DFT results

LAK on r2SCAN geometries predicts that a Ga atom (bonded to 6 O; 3.63 Å from the defect) at an O vacancy holding one H (charge -1; as H on metal; the missing O was bonded to 1 In and 2 Ga; nearest metals Ga at 1.8 Å, In at 2.1 Å, Ga at 2.4 Å, In at 3.0 Å and Ga at 3.6 Å) in amorphous In-Ga-O with In:Ga = 1:2 (remark: such values missed their lab check; a learned potential made the glass; it may ionize in a larger cell; metals trap two of the electrons, and in HSE06 such forms are almost never as stable as charge +1) has a quadrupole coupling C_Q of ⁷¹Ga of 13.4 MHz.
r2SCAN gives a Ga atom (bonded to 4 O; 3.94 Å from the defect) at interstitial H (charge +1; as a hydroxyl; nearest metals Zn at 2.3 Å, Zn at 2.4 Å, Ga at 2.5 Å, Zn at 2.5 Å and Zn at 2.5 Å) in amorphous Ga-Zn-O with Ga:Zn = 1:2 (remark: such values missed their lab check; a learned potential made the glass; the sign means little, as η is near 1) a quadrupole coupling C_Q of ⁷¹Ga of -7.3 MHz and a field-gradient asymmetry η of 0.98.
HSE06 on r2SCAN geometries predicts that a Ga atom (bonded to 4 O; 3.94 Å from the defect) at an O vacancy holding one H (charge +1; as H on metal; the missing O was bonded to 1 In and 2 Ga; nearest metals Ga at 1.8 Å, Ga at 2.0 Å, In at 2.6 Å, In at 3.3 Å and In at 3.3 Å) in amorphous In-Ga oxide (In:Ga = 2:1) (remark: such values missed their lab check; a learned potential made the glass) has a quadrupole coupling C_Q of ⁷¹Ga of 29.7 MHz.
r2SCAN predicts that a Ga atom (bonded to 4 O; 3.19 Å from the defect) at interstitial H (charge -1; as H on metal; nearest metals Zn at 1.6 Å, Ga at 1.7 Å, Ga at 3.2 Å, Ga at 3.5 Å and Zn at 3.6 Å) in amorphous In-Ga-Zn oxide (In:Ga:Zn = 2:3:1) (remark: such values missed their lab check; a learned potential made the glass; usually not the lowest form at this charge; the sign means little, as η is near 1) has a quadrupole coupling C_Q of ⁷¹Ga of -25.9 MHz and a field-gradient asymmetry η of 0.98.
r2SCAN gives a Ga atom (bonded to 4 O; 2.67 Å from the defect) at interstitial H (charge +1; as a hydroxyl; nearest metals Ga at 2.3 Å, Ga at 2.4 Å, Ga at 2.7 Å, Ga at 2.8 Å and In at 2.9 Å) in amorphous In-Ga-O with In:Ga = 1:1 (remark: such values missed their lab check; a learned potential made the glass) a quadrupole coupling C_Q of ⁷¹Ga of -22.0 MHz and a field-gradient asymmetry η of 0.28.
HSE06 on r2SCAN geometries predicts that a Ga atom (bonded to 4 O; 3.81 Å from the defect) at interstitial H (charge +1; as a hydroxyl; nearest metals Ga at 2.5 Å, Ga at 2.6 Å, In at 2.8 Å, Ga at 2.8 Å and In at 2.9 Å) in amorphous In-Ga-O with In:Ga = 1:5 (remark: such values missed their lab check; a learned potential made the glass; the sign means little, as η is near 1) has a quadrupole coupling C_Q of ⁷¹Ga of -16.4 MHz.
LAK on r2SCAN geometries predicts that a Ga atom (bonded to 5 O; 3.73 Å from the defect) at an O vacancy (charge +2; the missing O was bonded to 3 Ga; nearest metals Ga at 2.4 Å, Ga at 2.5 Å, Ga at 2.7 Å, Ga at 3.1 Å and Ga at 3.7 Å) in a-Ga$_{2}$O$_{3}$ (remark: such values missed their lab check; a learned potential made the glass; includes a lasting rearrangement of the glass) has a quadrupole coupling C_Q of ⁷¹Ga of -14.6 MHz.
HSE06 on r2SCAN geometries gives a Ga atom (bonded to 5 O at 1.86 to 2.10 Å) in amorphous Ga-Zn-O with Ga:Zn = 5:1 (quenched sample no. 4, free of defects) (remark: such values missed their lab check; a learned potential made the glass; the sign means little, as η is near 1) a quadrupole coupling C_Q of ⁷¹Ga of -8.6 MHz.
HSE06 on r2SCAN geometries gives a Ga atom (bonded to 5 O at 1.84 to 2.19 Å) in amorphous In-Ga-Zn-O (In:Ga:Zn = 3:2:1) (quenched sample no. 6, free of defects) (remark: such values missed their lab check; a learned potential made the glass) a quadrupole coupling C_Q of ⁷¹Ga of -24.9 MHz.
r2SCAN gives a Ga atom (bonded to 4 O; 3.70 Å from the defect) at an O vacancy (charge +2; the missing O was bonded to 2 Ga and 2 Zn; nearest metals Ga at 2.1 Å, Ga at 2.3 Å, Zn at 2.4 Å, Zn at 2.7 Å and Ga at 3.6 Å) in amorphous Ga-Zn-O with Ga:Zn = 2:1 (remark: such values missed their lab check; a learned potential made the glass) a quadrupole coupling C_Q of ⁷¹Ga of -14.4 MHz and a field-gradient asymmetry η of 0.53.
HSE06 on r2SCAN geometries gives a Ga atom (bonded to 5 O; 2.30 Å from the defect) at interstitial H (charge +1; as a hydroxyl; nearest metals Zn at 2.3 Å, Ga at 2.3 Å, Zn at 2.4 Å, Ga at 2.6 Å and Ga at 2.6 Å) in amorphous Ga-Zn-O with Ga:Zn = 1:1 (remark: such values missed their lab check; a learned potential made the glass) a quadrupole coupling C_Q of ⁷¹Ga of 13.1 MHz.
HSE06 on r2SCAN geometries predicts that a Ga atom (bonded to 4 O; 3.30 Å from the defect) at an O vacancy (charge 0; the missing O was bonded to 1 In, 1 Ga and 1 Zn; nearest metals Zn at 1.5 Å, In at 1.6 Å, Ga at 2.6 Å, Ga at 3.3 Å and In at 3.7 Å) in a-InGaZnO$_{4}$ (cooling rate 3 K/ps) (remark: such values missed their lab check; a learned potential made the glass) has a quadrupole coupling C_Q of ⁷¹Ga of 24.6 MHz.